compound	space group	system	method	g(EF), electronic density of states per atom at the Fermi level [states/(eV atom)]
Ru	P6_3/mmc	rhenium atoms randomly occupying ruthenium lattice sites, N_defects/N_sites = 25.0/100	DFT-PBEsol	0.78